formula	space group	method	calculated band gap [eV]	experiment
Ca5Pd4Ag	P4/mmm, #123	HSE06	0.00	-
SnO	Pca21	HISS	2.55	SnO (P4/nmm): band gap 0.7 eV
Fe4Ge	I4/m, #87	HSE12s	0.00	-
HfTiCr6C4N4	P-1, #2	HSE06	0.00	-